DFT results

formula; symmetry; case; theory; remark; axial hyperfine parameter b for ¹⁸³W (with A∥ = a + 2b) [MHz]
monoclinic HfO2; P21/c; interstitial W, charge -1, spin 1/2, about C1 symmetry, nucleus: W with 5 O at 2.11 to 2.28 Å and 2 Hf at 2.55 to 2.58 Å, part of the defect and with the most spin; PBEsol on HSE06 geometries; "transition-metal guests' couplings missed their lab check; the orbital term is left out, and may be large; the isotropic part lacks core polarization"; -21.6